Ca2 Ga3 Si1 Zn4 (P$\bar{4}$m2, No. 115) / DFT (r2SCAN) / cell volume per atom: 18.5 Å3/atom